Simulation summary

According to r²SCAN+rVV10, the etch step (*N)2(*NH)Si(OH) + H2O(g) → (*N)(*NH)Si(OH)2 + *NH (H2O breaking the Si-N back bond (to *N)) on amorphous Si3N4 with 4.3 NH2 and 4.3 NH per nm² (at the Si that starts bonded to O at 1.64, N at 1.71, N at 1.79 and N at 1.86 Å, whose 1.86 Å bond breaks, 1.16 nm² cell) (remark: not checked against measurements; one patch of a glass that a learned potential made; one site of one small amorphous model; the surface is metastable, as it has a lower form) has an E$_{ads}$ of the reactant (negative if bound) of -0.77 eV.
At the HSE06-D3(BJ)//r²SCAN+rVV10 with a ωB97M-V cluster correction level, the reaction Y-O-H* + InMe3 → Y-O-InMe2* + CH4 (next cycle's ligand exchange; following O-H* + YCp3 → O-Y(C5H5)2* + CpH and then O-Y(C5H5)2* + H2O → O-Y(C5H5)(OH)* + CpH and then O-Y(C5H5)(OH)* + H2O → O-Y(OH)2* + CpH; the grafted Y is bonded to three O and one OH of the surface) on α-cristobalite SiO2(101) with 4.9 single silanols per nm² (1.63 nm² cell) (remark: not checked against measurements; a surface group had already gained or lost an atom, unlike in the equation; the reference surface relaxed to a lower form; the starting fragment isn't quite the equation's) shows an E$_{ads}$ before reaction (negative = bound) of -1.31 eV, an energy of the separated products relative to the separated reactants of -1.00 eV, an energy of reaction with all products still adsorbed, relative to the isolated reactants of -1.13 eV and a volatile by-product desorption energy of 0.12 eV.
At the RPBE//r²SCAN+rVV10 level, the etch step CH3Cl(g) → CH3 (on 1 Ge) + Cl (on 1 Si) (CH3Cl breaking its C-Cl bond) on clean, dimer-reconstructed Si$_{0.5}$Ge$_{0.5}$(100) with buckled dimers in a p(2×2) cell (simulation cell of 1.22 nm²) (remark: not checked against measurements; one random arrangement of the alloy) shows an E$_{ads}$ of the reactant (negative if bound) of 0.11 eV and a reaction energy ΔE$_r$ (product relative to isolated reactants) of -1.97 eV.
At the RPBE//r²SCAN+rVV10 level, the etch step (*Ge)2(*GeBr)GeBr + MeOH(g) → (*Ge)2(*GeBr)Ge(OCH3) + HBr(g) (MeOH replacing Br) on Br-terminated Ge(100)-(2×1) (one Br per dimer atom) (simulation cell of 1.28 nm²) (remark: not checked against measurements) shows an E$_{ads}$ of the reactant (negative if bound) of 0.07 eV, an energy of the separated products relative to the separated reactants of 0.72 eV, a reaction energy ΔE$_r$ (free reactants to adsorbed products, desorption excluded) of 0.89 eV and a desorption energy E$_{des}$ of the volatile product of -0.17 eV.
According to HSE06-D3(BJ)//r²SCAN+rVV10 with a CCSD(T) cluster correction, the reaction H(g) + F* → HF(g) (abstraction by a radical) at a surface Si atom on F-passivated Si(111) (A = 1.15 nm² per surface cell) (remark: not checked against measurements) has a reactant adsorption energy (negative if bound) of -0.01 eV, an overall reaction energy, from separated reactants to separated products of -0.30 eV, an E(adsorbed products) − E(separated reactants), before desorption of -0.51 eV and an energy of desorption of the gaseous product of 0.21 eV.
According to rev-vdW-DF2//r²SCAN+rVV10, the reaction O-H* + [Cu(iPr-amd)]2 → O-Cu2(iPr-amd)* + HiPr-amd (first ligand exchange; iPr-amd = N,N'-diisopropylacetamidinato) on hydroxylated α-Al$_2$O$_3$(0001) with 15.3 bridging OH/nm² (A = 1.37 nm² per surface cell) (remark: not checked against measurements) has a reactant adsorption energy (negative if bound) of -1.42 eV, an overall reaction energy, from separated reactants to separated products of 0.12 eV, a reaction energy from separated reactants to separated products, best site found of 0.04 eV, an E(adsorbed products) − E(separated reactants), before desorption of -0.22 eV and an energy of desorption of the gaseous product of 0.34 eV.
At the RPBE//r²SCAN+rVV10 level, the reaction O-Hf(NEtMe)3* + H2O → O-Hf(NEtMe)2(OH)* + HNEtMe (co-reactant's ligand exchange; following O-H* + Hf(NEtMe)4 → O-Hf(NEtMe)3* + HNEtMe; the grafted Hf is bonded to two O and one OH of the surface) on amorphous HfO$_2$ with 6.7×10¹⁴ OH/cm² (A = 1.19 nm² per surface cell) (remark: not checked against measurements; one patch of a glass that a learned potential made; the reference surface relaxed to a lower form) shows a reactant adsorption energy (negative if bound) of -0.29 eV, an overall reaction energy, from separated reactants to separated products of -1.50 eV, a reaction energy from separated reactants to separated products, best site found of -1.36 eV, an E(adsorbed products) − E(separated reactants), before desorption of -0.40 eV and an energy of desorption of the gaseous product of -1.10 eV.
At the r²SCAN+rVV10 level, the reaction O-Hf(C5H5)(NMe2)2* + H2O → O-Hf(C5H5)(NMe2)(OH)* + HNMe2 (co-reactant's ligand exchange; following O-H* + HfCp(NMe2)3 → O-Hf(C5H5)(NMe2)2* + HNMe2; the grafted Hf is bonded to two O and one OH of the surface) on monoclinic ZrO$_2$(001) ALD starting surface with 7.5 bridging hydroxyls (OH) per nm² (A = 1.07 nm² per surface cell) (remark: not checked against measurements) shows a reactant adsorption energy (negative if bound) of -0.96 eV, an overall reaction energy, from separated reactants to separated products of -0.56 eV, a reaction energy from separated reactants to separated products, best site found of -1.15 eV, an E(adsorbed products) − E(separated reactants), before desorption of -0.70 eV and an energy of desorption of the gaseous product of 0.14 eV.
At the RPBE//r²SCAN+rVV10 level, the reaction O-InMe2* + H2O2 → O-InMe(OMe)* + H2O (oxidant's insertion; following O-H* + InMe3 → O-InMe2* + CH4; the grafted In is bonded to one O and one OH of the surface) on hydroxylated bixbyite In$_2$O$_3$(111) surface with a bridging OH density of 3.4 nm⁻² (A = 1.78 nm² per surface cell) (remark: not checked against measurements) shows a reactant adsorption energy (negative if bound) of -0.67 eV and a reaction energy from separated reactants to separated products, best site found of -3.03 eV.
At the rev-vdW-DF2//r²SCAN+rVV10 level, the reaction SnH4(g) → SnH3* + H* (dissociative adsorption; SnH3 goes to the Ge atom and H to the Sn atom) at neighbouring atoms of two dimers in one row (bare Ge and bare Sn) on clean Ge(001)-2×1 (2.56 nm² cell) (remark: not checked against measurements) shows a reactant adsorption energy (negative if bound) of -0.40 eV, a ΔE$_{rxn}$ from the separated reactants to the product of 0.07 eV and an energy of the product at the best site found, relative to the separated reactants of -1.17 eV.
According to ωB97M-V//r²SCAN+rVV10, the reaction O-H* + Hf(NMe2)4 → O-Hf(NMe2)3* + HNMe2 (first ligand exchange) on GaAs(110), with one OH on each top Ga and one H on each top As (1.35 nm² cell) (remark: not checked against measurements; a more strongly bound state lies off this path) has a reactant adsorption energy (negative if bound) of -1.23 eV.